Simulation summary

Formula; Case; Theory; Shortest La bond length at the most stable site at the domain wall [angstrom]; Bader charge of La at its most stable site at the domain wall [e]; Shortest La bond length in the preferred domain [angstrom]; Bader atomic charge of La in the domain where it is most stable [e]
La substituting for Hf at the 180° domain wall on (100) in ferroelectric orthorhombic (Pca2_1) Hf₀.₅Zr₀.₅O₂; with the tetragonal pattern reversed and the polar layers in register, cations ordered in planes that alternate along c, charge -1, defect at (0, 0, 0) of the non-polar parent's cell, one defect per 51 Å² of wall; r²SCAN+rVV10; 2.22; 2.13; 2.22; 2.14
complex of one Hf-site La dopant and one O vacancy at the (011)-oriented head-to-tail 90° domain wall of polar orthorhombic HfO₂ (Pca21); a twin that exchanges b and c, by the operation (a,c,b), charge +1, defect at (0, 0, 0) and (0.25, -0.25, -0.25) of the non-polar parent's cell, 3-fold O site, one defect per 74 Å² of wall; r²SCAN+rVV10; 2.19; 2.12; 2.19; 2.11